- Ga2O3 with an amorphous structure, Ga atom (neighbours O at 1.85, 1.85 and 1.89 Å; nearest metal Ga at 2.82 Å; 1.41 Å from the defect) with the most spin in its sphere at an O vacancy holding one H (charge 0; as H on metal; the missing O was bonded to 3 Ga; nearest metals Ga at 1.4 Å, Ga at 1.8 Å, Ga at 2.6 Å, Ga at 3.4 Å and Ga at 3.5 Å): r2SCAN (remark: not checked against measurements; a learned potential made the glass; this method's Ga and In couplings were 30 to 70% too small in two measured radicals; the isotropic part lacks core polarization; this form is never the stable one in HSE06) isotropic hyperfine coupling a_iso of gallium-69 2158 MHz, ⁶⁹Ga hyperfine tensor principal component with the smallest absolute value 2087 MHz, intermediate-magnitude principal value of the ⁶⁹Ga hyperfine tensor 2093 MHz, ⁶⁹Ga hyperfine coupling A_zz (largest-magnitude principal value) 2295 MHz
- a-In-Zn-O (cation ratio In:Zn = 1:5), O atom (bonded to 1 In and 3 Zn; 3.96 Å from the defect) at an O vacancy holding two H (charge 0; as two H on metals; the missing O was bonded to 1 In and 3 Zn; nearest metals Zn at 2.0 Å, Zn at 2.1 Å, In at 2.4 Å, Zn at 2.6 Å and Zn at 2.6 Å): LAK on r2SCAN geometries (remark: such values missed their lab check; a learned potential made the glass) ¹⁷O quadrupole coupling C_Q (eQV_zz/h) 1.49 MHz
- C (carbon) (Fd-3m), substitutional Rh, q = +1, no scattering by free electrons or holes: HSE06 (partly with r2SCAN force constants) + T-matrix and Boltzmann transport (remark: the same calculation in r2SCAN missed its lab check on dopants that give free carriers; rough, as it's largely extrapolated to long waves; from a small supercell, whose images affect the defect strongly) lattice part of the thermal conductivity at 300 K with 1 × 10²¹ defects per cm³ 146 W/m-K
- gas-phase DEA channel GeH3(SH) + e⁻ → GeH3⁻ + SH: ωB97M-V//ωB97X-D3(BJ) (remark: not checked against measurements) 0 K thermochemical threshold energy 1.65 eV
- unsaturated bond on a C atom bonded to three Si atoms, close to the interface of Al2O3 on 4H-SiC(0001), 1.0 Å into the 4H-SiC from interface 2, the C face, (000-1), of 4H-SiC against Al2O3, total charge +1, reaction: among the atoms of C-H + H in a bond of the channel, a step that breaks C-Si, C-H and Si-H and forms C-H, C-Si and O-Al: r2SCAN (remark: one path at one site in one model; a more direct path may be much lower; the same calculation in HSE06 missed its lab check) forward energy barrier 1.05 eV, E_a,rev 0.58 eV
- reactant-side complex (gas-phase protolysis, GaF3 + HI → GaF2I + HF), in the singlet electronic state: ωB97X-D3(BJ) r(H–F) for the bond made in the reaction 2.87 Å, hydrogen-fluorine bond order from Mayer analysis for the bond that the reaction forms 0.00
- gas-phase dissociative ionization e⁻ + PMe2(OSiMe3) → PMe(OSiMe3)⁺ + CH3 + 2 e⁻: PBE0-D3(BJ)//ωB97X-D3(BJ) (remark: not checked against measurements) 0 K thermochemical threshold energy 9.85 eV
- TaC (Fm-3m), randomly placed N atoms on C sites, 2.9 per 100 lattice sites, or 6% of the C sites: PBEsol RMS atomic displacement from lattice sites 0.02 Å, largest principal strain against the perfect crystal at equal volume (in any cell, uncertain by up to 2 points) 0.2 %
- SiO2(101) (α-cristobalite, 4.9 single silanols/nm²), band of the bend of OH bonded to Si (the highest in wavenumber of 3 such; one mode per cell) at the reacting site after the step O-H* + Hf(OMe)4 → O-Hf(OMe)3* + MeOH, 1.6 nm² supercell: r2SCAN+rVV10 (remark: such values missed their lab check in r2SCAN+rVV10; the product may have lower forms) harmonic frequency 1077 cm⁻¹, harmonic frequency with H replaced by D 801 cm⁻¹
- a-Ga-Zn-O (cation ratio Ga:Zn = 1:5), O atom (bonded to 4 Zn at 1.92 to 2.18 Å), no defects, quench #2: r2SCAN (remark: such values missed their lab check; a learned potential made the glass) ¹⁷O quadrupole coupling C_Q (eQV_zz/h) -1.82 MHz, η (EFG) 0.62
- Al (aluminum) (Fm-3m), surface step with line direction [011] on the (100) plane, no reconstruction, monolayer-high, from the (3 -1 1) vicinal surface with 4.3 Å wide terraces: PBEsol E_step(unrelaxed) − E_step(relaxed) per step period 22 meV, number of missing neighbors within 3.41 Å per step period, in excess of those of the terraces 1, unit cell length along the step edge 2.84 Å, h_step 2.01 Å
- alpha-aluminum oxide (R-3c), Sb at the Al position, electrically neutral: r2SCAN Sb off-site displacement Δr 0.28 Å
- gas-phase ligand exchange CuCl + SiH3N(CH3)2 → Cu(N(CH3)2) + SiH3Cl: collision-limit rate theory on PBE0-D3(BJ)//ωB97X-D3(BJ) (remark: not checked against measurements; no saddle was found, and the real rate may be far lower; the pair may be trapped as a complex) upper limit to log₁₀ k at 100 °C (high-pressure limit, k in cm³ molecule⁻¹ s⁻¹) -23.8, upper limit to log₁₀ k at 200 °C (high-pressure limit, k in cm³ molecule⁻¹ s⁻¹) -20.7, upper limit to log₁₀ k at 300 °C (high-pressure limit, k in cm³ molecule⁻¹ s⁻¹) -18.6, upper limit to log₁₀ k at 400 °C (high-pressure limit, k in cm³ molecule⁻¹ s⁻¹) -17.2
- second intermediate in the aqueous cleavage of the Ge-Ge bond of GeH2(OH)-GeH3 (a cluster model of germanium) by F⁻, 3 further explicit waters, etchant at 1 mol/L, associative path; at this point: with the bond broken and a new group on the center: ωB97M-V/SMD//B3LYP-D4 IAO partial charge of the central Ge 1.23 e, charge of the departing Ge atom in the intrinsic atomic orbital basis -0.37 e, bond order (Wiberg) of the new Ge–F linkage 0.56
- gas-phase dissociative electron attachment e⁻ + ZnMe(Me-amd) → Zn(Me-amd)⁻ (rearranged) + CH3, Me-amd: N,N'-dimethylacetamidinato: B2GP-PLYP-D3(BJ)//ωB97X-D3(BJ) (remark: not checked against measurements) 0 K thermochemical threshold energy 1.75 eV
- ZnEt2 adsorbed on bare β-Mo2N(001), coverage 0.69 per nm², intact: r2SCAN+rVV10 (remark: the surface is metastable, as it has a lower form; at best metastable, as a reacted form is lower in r2SCAN+rVV10) net Bader charge of the adsorbate -0.39 e, adsorbate-induced work function change -0.15 eV
- XeF2/(2×2)-O/Ir(111) with a quarter monolayer of fcc-site O, not dissociated, surface concentration 0.98E14 cm-2: r2SCAN+rVV10 (remark: at best metastable, as a reacted form is lower in r2SCAN+rVV10) net Bader charge of the adsorbate -0.01 e, adsorbate-induced work function change -0.22 eV
- isolated Ru adatom on 2 ML of pseudomorphic Ru on Cu(111): RPBE (remark: the same calculation in r2SCAN+rVV10 missed its lab check on metal adatoms; the adatom is partly embedded, or the surface buckles under it; probably depends on the cell's size; functionals disagree on its spin; the added element's arrangement is assumed) E_ad, free-atom reference (negative for exothermic adsorption) -5.046 eV
- Au (Fm-3m), Pd on Au's site at the top of the slip by 1/6[11-2] on (111): r2SCAN (remark: not checked against measurements) segregation energy at the site closest to the fault plane (negative = bound) 0.074 eV, segregation energy at the lowest-energy site near the fault (negative = bound) 0.005 eV, Δγ per 1% of sites (dilute random solution estimate) 3.0 mJ/m²
- organosilicate glass (SiCOH) with one methyl group to each Si (modelled as Si22C22O33H66), reaction Si-O + H2 → Si-H + H-O of one molecule with one Si-O bond, at one 1.64 Å bond picked for a low transition state, with the attacked Si bonded to 2 O and 2 C, and the leaving O to 2 Si at an angle of 137° to the bond: r2SCAN+rVV10 (remark: this method missed its lab check on reaction energies; the glass is a bond-switching model) E(product) − E(empty glass) − E(free molecule) 1.34 eV
- freestanding (111)-oriented HfO2 thin film 5 cation layers thick, cut from the ferroelectric orthorhombic Pca2_1 phase, bulk P along [001], 1 surface oxygen per face per 45 Å² cell replaced, each by 2 chlorine atoms: r2SCAN on r2SCAN+rVV10 geometries (remark: not checked against measurements; includes the effect of the field from its faces' net charge) slab excess energy over the bulk crystal and isolated HCl and H2O at 0 K, divided by the combined area of both faces 0.896 J/m², formation energy relative to bulk monoclinic P21/c and gas-phase HCl and H2O at 0 K 313.0 meV per cation, reaction energy ΔE_r of the pristine film with HCl, releasing H2O, per O replaced by 2 Cl (negative if favourable) -1.697 eV
- slab model of the tetragonal Hf0.5Zr0.5O2 (101) surface (P42/nmc, free-standing, 5 cation layers), planes indexed in a 3.6 × 3.6 × 5.2 Å lattice, alternating hafnium and zirconium planes, 2 F replacing oxygen at each of 1 site(s) per 45 Å² per face: r2SCAN+rVV10 (remark: not checked against measurements) relaxation of the metal-layer spacing d_1,2 compared with the bulk crystal (first layer on the side with the higher vacuum energy level) 0.0 %, relaxation of the metal-layer spacing d_2,3 compared with the bulk crystal (first layer on the side with the higher vacuum energy level) 0.1 %, relaxation of the metal-layer spacing d_3,4 compared with the bulk crystal (first layer on the side with the higher vacuum energy level) 0.2 %, relaxation of the metal-layer spacing d_4,5 compared with the bulk crystal (first layer on the side with the higher vacuum energy level) -0.2 %
- WSi2 (tungsten disilicide) (I4/mmm), C11b phase, under uniaxial tensile stress along [100]: RPBE (remark: past the first instability in r2SCAN) true tensile stress at 13.8% strain 33.5 GPa, true tensile stress at 15% strain 33.5 GPa, true tensile stress at 16.2% strain 32.7 GPa, true tensile stress at 17.5% strain 30.0 GPa
- Ni2Si (dinickel silicide) (Pnma), (110) slab, outer planes as cut: Ni/Si/Si/Ni at depths of 0.0/0.1/0.4/0.5 Å, axes: 5.0 × 3.7 × 7.0 Å: r2SCAN+rVV10//rev-vdW-DF2 (remark: not checked against measurements) E_surf (at mid-range chemical potentials) 2.6 J/m²
- gaseous Rh(acac)(C2H4)2, name: (acetylacetonato)bis(ethylene)rhodium: ωB97X-D3(BJ) Rh–O interatomic distance (central atom to ligand) 2.048 Å, Rh–C interatomic distance (central atom to ligand) 2.106 Å, C2H4-Rh-C2H4 angle 97 degrees, smallest C2H4-Rh-O angle 86 degrees, largest C2H4-Rh-O angle 177 degrees, O–Rh–O angle 91 deg
- acetic acid adsorbed on GaN(0001), with OH on three in four of the top Ga atoms and H2O on the rest, coverage 0.95 per nm², intact: RPBE-D3//r2SCAN+rVV10 (remark: not checked against measurements; the slab has an unscreened polarization field; the surface is metastable, as it has a lower form) E_ad (negative values indicate attraction to the surface) -0.64 eV
- tetragonal (P42/nmc) ZrO2 with Ge on 3.12% of the cation sites, stress-free, one quasi-random Zr31GeO64 cell: LDA (remark: the same calculation in r2SCAN+rVV10 missed its lab check) E − E_Pca2_1 -17.9 meV per formula unit
- clean Ru(0001), B atom (bonded to 3 H, and to 3 Ru of the surface) of intact adsorbed BH3, adsorbed at a surface density of 0.99 × 10¹⁴ per cm²: PBEsol ΔSCF on r2SCAN+rVV10 geometries (remark: not checked against measurements) B 1s BE shift from B with 3 bonded H neighbors in BH3 vapor (WF of the adsorbate-free surface added) -4.00 eV
- monoclinic ZrO2 of space group P21/c doped with Ga at a 12.5% cation-site fraction and F at a 6.25% anion-site fraction, relaxed lattice parameters and positions (zero stress), one Zr28Ga4O60F4 SQS, no configurational averaging: LDA (remark: not checked against measurements) E − E_Pca2_1 -31.4 meV per formula unit
- cubic zinc-blende GaN with 8.33% of the cations substituted by Sr and 8.33% by Ti, relaxed lattice parameters and positions (zero stress), one Ga40Sr4Ti4N48 SQS, no configurational averaging: r2SCAN+rVV10 average QTAIM atomic charge of Ga 1.63 e, average QTAIM atomic charge of Ti 2.02 e, average QTAIM atomic charge of Sr 1.44 e, average QTAIM atomic charge of N -1.65 e
- In2O3 with an amorphous structure, O atom (of a hydroxyl; neighbours In at 2.18 Å (which has 6 O), In at 2.18 Å (5 O), In at 2.57 Å (6 O); H at 0.970 Å; 0.97 Å from the defect) at interstitial H (charge +1; as a hydroxyl; nearest metals In at 2.6 Å, In at 2.6 Å, In at 2.8 Å, In at 2.8 Å and In at 3.5 Å): r2SCAN with half a core hole (remark: such values missed their lab check; a learned potential made the glass) O K-edge absorption onset shift relative to the same atom without the defect 2.61 eV, defect-induced shift of the same atom's O K-edge absorption centroid 1.23 eV
- 5-ML MoS2 with AbA/BaB/AcA/BaB/AbA interlayer registry, stacking sequence read from the bottom up, capital letters denote anions: LDA (remark: not checked against measurements) average electrostatic potential at the atoms of layer 2 relative to those of layer 1 (layers numbered from the bottom) 13.6 mV, average electrostatic potential at the atoms of layer 3 relative to those of layer 2 (layers numbered from the bottom) -78.3 mV, average electrostatic potential at the atoms of layer 4 relative to those of layer 3 (layers numbered from the bottom) 78.3 mV, average electrostatic potential at the atoms of layer 5 relative to those of layer 4 (layers numbered from the bottom) -13.6 mV